DFT results

With Boltzmann equation in the hybrid HSE06, we obtain for Sc3InN2 [P63/mmc] (temperature: 900) (remark: without scattering by electrons; metallic, and in good metals electrons carry most of the heat; the lattice part leaves out scattering by electrons, so may be too high) a mean lattice thermal conductivity at 900 K by the Boltzmann equation in HSE06 of 4.10 W/(m K), a lattice thermal conductivity in its worst direction at 900 K by the Boltzmann equation in HSE06 of 2.31 W/(m K) and a ratio of the best direction's lattice thermal conductivity to the worst's at 900 K by the Boltzmann equation in HSE06 of 2.17.